DFT results

Calculations on an O self-interstitial (Oᵢ) in rhombohedral AlGaO₃ (space group R32, rhombohedral) with HSE06 yield a charge-state transition level (1+/0) referenced to the VBM of 1.34 eV, a charge-state transition level (1+/0) under the CBM of 4.69 eV, a charge-state transition level (0/2-) referenced to the VBM of 3.90 eV and a charge-state transition level (0/2-) under the CBM of 2.13 eV. With HSE06, we obtain for the (010) surface of RbLi6(BO3)2F (space group Pnma) (ending in RbF over Li, from the bulk band edges) a VBM depth below vacuum of 5.74 eV. Calculations on a neutral Si-site vacancy (V_Si) in orthorhombic Rh₂Si (space group Pnma, orthorhombic) (Si-rich limit) with r2SCAN yield a defect formation energy without geometry optimisation of 3.87 eV and a change in net magnetic moment of 0.0 Bohr magnetons. Calculations on Cu vacancy in AgCuGa2Se4 (space group I-4) with HSE06 yield a charge-state transition level (0/1-) referenced to the VBM of 0.05 eV and a charge-state transition level (0/1-) under the CBM of 1.26 eV. Calculations on a tetragonal Ag₂SrSi₂(112) slab (space group I4/mmm, tetragonal) (top layer Si, then SrAg₂) with r2SCAN yield a surface energy γ of 0.89 J/m². Calculations on a C-on-N substitution (C_N) in sinoite (disilicon dinitride oxide) with HSE06 yield a total magnetic moment in charge state +1 of 0 Bohr magnetons, a total magnetic moment in charge state 0 of 1 Bohr magnetons and a total magnetic moment in charge state -1 of 0 Bohr magnetons. With r2SCAN, we obtain for a ThCr2Si2-type Ru₂BaAs₂(101) slab (space group I4/mmm, tetragonal) (top layer a half layer of Ba, then Ru) an out-of-plane displacement of outer barium atoms (positive away from the slab centre) of -0.24 angstrom. Calculations on a pair made of a Si-on-In substitution and F at an interstitial site (Si_In–Fᵢ) in bixbyite indium sesquioxide (space group Ia3̄, cubic) with PBE0 (remark: the host may rearrange around Si_In–F_i(+1); Si_In–F_i(0) is lower with its parts further apart; Si_In–F_i can rearrange into a lower defect) yield a charge-state transition level (1+/0) referenced to the VBM of 1.85 eV. With HSE06, we obtain for C on As's site next to a vacancy of As in cubic BAs (space group F-43m) (remark: C_As–v_As(-1) can rearrange into a lower defect; v_As(-1) can rearrange into a lower defect) an E_bind for EF at the CBM (positive if bound) of -0.12 eV. Calculations on an orthorhombic CuHf₂Ge₄(010) slab (space group Cmcm, orthorhombic) (top layer Ge, then Hf) with r2SCAN yield an isotropic part of the surface stress tensor (positive for tension) of 1.3 N/m. With r2SCAN+rVV10 with HSE06 band edges, we obtain for a Sr-site vacancy (V_Sr) in monoclinic ThSrRb₂S₄ (space group P2/m, monoclinic) (remark: further charges may be stable) a charge-state transition level (3+/2+) referenced to the VBM of 0.23 eV, a charge-state transition level (3+/2+) under the CBM of 2.97 eV, a charge-state transition level (1-/2-) referenced to the VBM of 1.41 eV and a charge-state transition level (1-/2-) under the CBM of 1.79 eV. With r2SCAN+rVV10 with HSE06 band edges, we obtain for a F-site vacancy (V_F) in monoclinic BaTe₂F₁₀ (space group C2/c, monoclinic) (at (0.17, 0.1, 0.46), Wyckoff 8f, defect E_form minimized over allowed chemical potentials) (remark: further charges may be stable) a defect formation energy of the +1 charge state for EF at the valence band edge of -2.28 eV, a defect formation energy of the 0 charge state for EF at the valence band edge of 1.60 eV and a defect formation energy of the -1 charge state for EF at the valence band edge of 5.49 eV. With CCSD(T) embedded in RPA+, we obtain for interstitial Li (Liᵢ) diffusion in α-quartz germanium oxide (1+ charge state) (remark: this method missed its lab check) a migration energy Em parallel to [0 0 1] of 0.19 eV. Calculations on a Co-on-Sn substitution (Co_Sn) in orthorhombic strontium stannate (SrSnO₃) (space group Imma, orthorhombic) with r2SCAN with HSE06 band edges (remark: further charges may be stable; The perfect crystal gains by a distortion that a defect or a carrier set off in another calculation, so it is probably unstable at 0 K, and these numbers are for the undistorted form) yield a charge-state transition level (2+/1+) referenced to the VBM of 0.59 eV, a charge-state transition level (2+/1+) under the CBM of 2.88 eV, a charge-state transition level (1+/0) referenced to the VBM of 1.18 eV, a charge-state transition level (1+/0) under the CBM of 2.29 eV, a charge-state transition level (0/1-) referenced to the VBM of 1.73 eV and a charge-state transition level (0/1-) under the CBM of 1.74 eV. Calculations on a C-on-O substitution (C_O) in tetragonal HgCu₂O₄ (space group I4₁/a, tetragonal) with r2SCAN with HSE06 band edges (remark: further charges may be stable) yield a number of unpaired electrons (q = +2) of 0.00 and a number of unpaired electrons (q = +1) of 1. With HSE06, we obtain for a Ruddlesden–Popper Zr₂Ba₃O₇(112) slab (top layer Ba (out of BaO), then O (out of BaO) and 2 O, from the bulk band edges) a VBM depth below vacuum of 4.90 eV. With DD-RSH-CAM, we obtain for Ru at an interstitial site (Ruᵢ) in monoclinic zirconium oxide (space group P2₁/c, monoclinic) (remark: further charges may be stable) a charge-state transition level (4+/3+) referenced to the VBM of 1.65 eV, a charge-state transition level (4+/3+) under the CBM of 4.63 eV, a charge-state transition level (3+/2+) referenced to the VBM of 2.29 eV, a charge-state transition level (3+/2+) under the CBM of 3.98 eV, a charge-state transition level (2+/1+) referenced to the VBM of 3.49 eV and a charge-state transition level (2+/1+) under the CBM of 2.78 eV. Calculations on a random mixed crystal of Ba₀.₂₃₈Pb₀.₇₆₂TiO₃ (space group P4mm, tetragonal) with r2SCAN yield an average first-neighbour Ba–O interatomic distance of 2.77 angstrom and an average first-neighbour Pb–O interatomic distance of 2.65 angstrom. Calculations on interstitial In in delafossite CuInO2 (space group R-3m) with r2SCAN with HSE06 band edges (remark: further charges may be stable) yield an emission bandwidth at 300 K for electron capture by a center of charge +2 of 0.29 eV. Calculations on the (111) surface of TbCu4Ag (space group F-43m) (ending in 3 Cu over Ag) with r2SCAN yield a work function Φ of 4.23 eV. With r2SCAN, we obtain for the (121) surface of TlNiO3 (space group Pnma) (ending in O over 3 O) an isotropic part of the surface stress tensor (positive for tension) of 2.4 N/m. With HSE06, we obtain for a Hf-site vacancy (V_Hf) in hafnon (hafnium orthosilicate) (remark: v_Hf(-4) may not be converged) a total magnetic moment in charge state -4 of 0 Bohr magnetons. With r2SCAN+rVV10 with HSE06 band edges, we obtain for S vacancy in SbS2 (space group C2/m) (site 4i at 0.49 0 0.68) (remark: further charges may be stable) a number of unpaired electrons (q = +1) of 1, a number of unpaired electrons (q = 0) of 0.00 and a number of unpaired electrons (q = -2) of 0.00. With r2SCAN, we obtain for a NaCl-type rhodium monohydride(100) slab (top layer RhH, then RhH) an out-of-plane displacement of outer rhodium atoms (positive away from the slab centre) of -0.09 angstrom and an out-of-plane displacement of outer hydrogen atoms (positive away from the slab centre) of 0.20 angstrom. With HSE06, we obtain for F vacancy in CaF2 (space group Fm-3m) (remark: shallow levels aren't counted) an upper limit of the stable charge-state range of 1 e and a minimum stable charge of -1 e. With HSE06, we obtain for a monoclinic SnCdCu₂SeS₃(201̄) slab (space group Cm, monoclinic) (top layer Cu₂SeS, then CdSnS₂, from the bulk band edges) a VBM depth below vacuum of 6.13 eV. Calculations on a hexagonal AlAuS₂(101̄0) slab (space group P6₃/mmc, hexagonal) (top layer AuS₂, then 2 Al, from the bulk band edges) with r2SCAN yield a VBM depth below vacuum of 6.46 eV. With r2SCAN, we obtain for the (001) surface of UCoAs2 (space group P4/nmm) (ending in U over As and, on the other side, ending in 2 As over U) an average surface energy of the two slab faces of 1.24 J/m² and a mean direction-averaged surface stress (tensile positive) of -0.8 N/m. With r2SCAN+U, we obtain for the (010) surface plane of orthorhombic nickel chromate (NiCrO₄) (space group Cmcm, orthorhombic) (top layer 2 O, then Cr) a surface energy γ of 0.73 J/m². With r2SCAN, we obtain for an orthorhombic Ir₃RuO₈(001) slab (space group Immm, orthorhombic) (top layer 2 O, then RuIr₃O₄) a surface energy γ of 1.65 J/m². With r2SCAN+rVV10, we obtain for rhombohedral InYSe₃ (space group R3m, rhombohedral) an interlayer distance in the bulk crystal of 9.70 angstrom and a shortest interlayer contact of 3.80 angstrom. With r2SCAN with HSE06 band edges, we obtain for H at an interstitial site (Hᵢ) in orthorhombic yttrium orthovanadate (YVO₄) (space group Cmcm, orthorhombic) (under the most favorable growth conditions for the defect) a formation energy for EF in the middle of the band gap of -0.03 eV.